a-InGaZnO₄ cooled at a rate of 3 × 10¹² K/s, O atom (bonded to 1 In, 1 Ga and 2 Zn at 1.87 to 2.24 Å), defect-free quenched configuration #3
functional: HSE06 on r2SCAN geometries
remark: such values missed their lab check; a learned potential made the glass
quadrupole coupling C_Q of ¹⁷O: -3.63 MHz